Calculated properties

| Formula | System | Method | Remark | Thermochemical threshold energy at 0 K [eV] |
|---|---|---|---|---|
| gas-phase dissociative electron attachment e⁻ + TeH(OtBu) → TeH⁻ + OtBu | - | ωB97M-V//ωB97X-D3(BJ) | not checked against measurements | 0.06 |
| the gas-phase dissociative ionization e⁻ + ScPhCl2 → ScPhCl + Cl⁺ + 2 e⁻ | - | PBE0-D3(BJ)//ωB97X-D3(BJ) | not checked against measurements | 18.19 |
| the gas-phase dissociative electron attachment e⁻ + Cu(nacnac)(C2H4) → Cu(C2H4) + nacnac⁻ | nacnac: N,N'-dimethyl-2,4-pentanediiminato | ωB97M-V//ωB97X-D3(BJ) | not checked against measurements | 2.87 |
| gas-phase dissociative electron attachment e⁻ + Ta(vinyl)Cl4 → TaCl4⁻ + C2H3 | - | CCSD(T)//ωB97X-D3(BJ) | not checked against measurements; a ground state's spin is unsure | 0.92 |
| the gas-phase dissociative electron attachment e⁻ + CoCp(SMe2) → Co(SMe2)⁻ (rearranged) + Cp | - | B2GP-PLYP-D3(BJ)//ωB97X-D3(BJ) | not checked against measurements | 2.34 |
| gas-phase reaction Nb(CH(CH3)2)Cl₄ + e⁻ → NbCl₄ + CH(CH3)2⁻ | - | PBE0-D3(BJ)//ωB97X-D3(BJ) | not checked against measurements | 1.76 |
| gas-phase dissociative ionization e⁻ + TeCl(OtBu) → TeCl⁺ + OtBu + 2 e⁻ | - | PBE0-D3(BJ)//ωB97X-D3(BJ) | not checked against measurements | 11.04 |
| gas-phase dissociative ionization e⁻ + AlMe2(NMe2) → AlMe2 + NMe2⁺ (rearranged) + 2 e⁻ | - | PBE0-D3(BJ)//ωB97X-D3(BJ) | not checked against measurements | 9.74 |
| the gas-phase ion-pair formation e⁻ + TePh2 → TePh⁻ + Ph⁺ + e⁻ | - | PBE0-D3(BJ)//ωB97X-D3(BJ) | not checked against measurements | 8.85 |
| gas-phase dissociative electron attachment e⁻ + InCl2(hfac) → InCl(hfac)⁻ + Cl | hfac: hexafluoroacetylacetonato | r²SCAN-D4//ωB97X-D3(BJ) | not checked against measurements | 0.39 |
| gas-phase dissociative electron attachment e⁻ + Bi(NMe2)3 → Bi(NMe2)2 + NMe2⁻ | - | CCSD(T)//ωB97X-D3(BJ) | not checked against measurements | 1.49 |
| gas-phase dissociative ionization e⁻ + CrCp(CO)(NO) → CrCp(CO)⁺ + NO + 2 e⁻ | - | B2GP-PLYP-D3(BJ)//ωB97X-D3(BJ) | not checked against measurements | 8.31 |
| the gas-phase dissociative ionization e⁻ + Hdmamp → CH2NMe2⁺ + (CH3)2COH + 2 e⁻ | parent molecule: 1-dimethylamino-2-methyl-2-propanol | CCSD(T)//ωB97X-D3(BJ) | - | 8.79 |
| the gas-phase dissociative electron attachment e⁻ + YCl2(NEtMe) → YCl2 + NEtMe⁻ | - | CCSD(T)//ωB97X-D3(BJ) | not checked against measurements | 3.26 |
| gas-phase dissociative electron attachment e⁻ + Ti(SiH3)(NMe2)3 → Ti(SiH3)(NMe2)2⁻ + NMe2 | - | r²SCAN-D4//ωB97X-D3(BJ) | not checked against measurements | 2.77 |
| gas-phase dissociative electron attachment e⁻ + Se(NHMe)(NEtMe) → Se(NEtMe) + NHMe⁻ | - | ωB97M-V//ωB97X-D3(BJ) | not checked against measurements | 1.61 |
| gas-phase dissociative electron attachment e⁻ + ScCp2(SiH3) → ScCp(SiH3) + Cp⁻ | - | PBE0-D3(BJ)//ωB97X-D3(BJ) | not checked against measurements | 2.64 |
| H⁺ fragment ion production via e⁻ + PH₂(NiPr₂) → PH(NiPr₂) + H⁺ + 2e⁻ in the gas phase | - | B2GP-PLYP-D3(BJ)//ωB97X-D3(BJ) | not checked against measurements | 16.55 |
| gas-phase dissociative electron attachment e⁻ + YCl2(OSiMe3) → YCl2 + OSiMe3⁻ | - | r²SCAN-D4//ωB97X-D3(BJ) | not checked against measurements | 2.87 |
| gas-phase dissociative ionization e⁻ + CoCp(CO)(CNMe) → CoCp(CO)⁺ + CNMe + 2 e⁻ | CNMe: methyl isocyanide | ωB97M-V//ωB97X-D3(BJ) | not checked against measurements; the double hybrid and the other functionals disagree; a ground state's spin is unsure | 8.34 |
| gas-phase dissociative ionization e⁻ + Mo(C2Me2)(CO)5 → Mo(C2Me2)(CO)4⁺ + CO + 2 e⁻ | C2Me2: 2-butyne | B2GP-PLYP-D3(BJ)//ωB97X-D3(BJ) | not checked against measurements | 8.44 |
| gas-phase dissociative electron attachment e⁻ + MgCp(SiMe3) → MgCp + SiMe3⁻ | - | ωB97M-V//ωB97X-D3(BJ) | not checked against measurements | 1.67 |
| gas-phase dissociative ionization e⁻ + Sc(NH2)(OEt)2 → Sc(NH2)(OEt)⁺ + OEt + 2 e⁻ | - | B2GP-PLYP-D3(BJ)//ωB97X-D3(BJ) | not checked against measurements; a structure keeps a stray imaginary mode | 10.75 |
| gas-phase dissociative electron attachment e⁻ + WCl5(OtBu) → WCl4(OtBu) + Cl⁻ | - | B2GP-PLYP-D3(BJ)//ωB97X-D3(BJ) | not checked against measurements | -1.00 |
| gas-phase DEA pathway of NbF₅(NH₃) with NbF₅⁻ as the ionic fragment and NH₃ as the neutral fragment | - | CCSD(T)//ωB97X-D3(BJ) | not checked against measurements | -0.67 |
| gas-phase dissociative ionization e⁻ + BMe2(dmae) → BMe(dmae)⁺ + CH3 + 2 e⁻ | dmae: 2-dimethylaminoethoxo | CCSD(T)//ωB97X-D3(BJ) | not checked against measurements | 7.84 |
| polar dissociation of an isolated ZrCl₄(CO) molecule to ZrCl₃(CO)⁺ and Cl⁻ by electron impact | - | CCSD(T)//ωB97X-D3(BJ) | not checked against measurements | 8.20 |
| electron ionization of gaseous Mo(C₂H₄)(CO)₃ with neutral loss of Mo(C₂H₄)(CO)₂ to leave CO⁺ and 2 free electrons | - | CCSD(T)//ωB97X-D3(BJ) | not checked against measurements | 15.83 |
| the gas-phase ion-pair formation e⁻ + GaPhCl2 → GaCl2⁻ + Ph⁺ + e⁻ | - | CCSD(T)//ωB97X-D3(BJ) | not checked against measurements | 8.92 |
| process AsH₂(NiPr₂)(g) + e⁻ → AsH₂(g) + NiPr₂⁺(g, rearranged) + 2e⁻ | - | ωB97M-V//ωB97X-D3(BJ) | not checked against measurements | 6.75 |
| gas-phase dissociative ionization e⁻ + SnMe3(NMe2) → SnMe3 + NMe2⁺ (rearranged) + 2 e⁻ | - | ωB97M-V//ωB97X-D3(BJ) | not checked against measurements | 8.47 |
| gas-phase dissociative electron attachment e⁻ + Hf(SiCl3)(NMe2)3 → Hf(SiCl3)(NMe2)2 + NMe2⁻ | - | r²SCAN-D4//ωB97X-D3(BJ) | not checked against measurements | 3.85 |